DFT results

* ZnO (zinc oxide) in #186, 30° Shockley partial dislocation on the basal plane, Burgers vector 1/3⟨1-100⟩, line along ⟨11-20⟩, glide plane (0001), core structure: glide set, unreconstructed, dipole array with cores 15 Å apart: r2SCAN (remark: the same calculation in HSE06 missed its lab check) highest occupied level relative to the bulk VBM, over both cores (bulk band gap 1.26 eV) 0.84 eV, energy of the lowest empty state with respect to the top of the bulk valence band, taken over both cores, at a bulk energy gap of 1.26 eV 1.10 eV